Crystal	Functional	Remark	0 K thermochemical threshold energy [eV]
dissociative attachment of a free electron to SnCl2Br (gas phase, products SnClBr⁻ and Cl)	PBE0-D3(BJ)//ωB97X-D3(BJ)	not checked against measurements	0.29